Calculated properties

Calculations on a vacancy of O next to interstitial H in monoclinic HfO2 [P21/c] (charge -2, spin 1/2, on the O site with 4 Hf at a mean 2.20 Å, about C1 symmetry, nucleus: H with 3 Hf at 1.96 to 2.49 Å and 1 O at 2.21 Å, part of the defect, 3.56 Å from the atom with the most spin) with PBEsol on HSE06 geometries yield an isotropic ¹H hyperfine coupling a of 0.90 MHz, an axial ¹H hyperfine coupling b (A∥ = a + 2b) of 1.86 MHz and a net spin on the atom (in its Voronoi cell) of 0.014 electrons.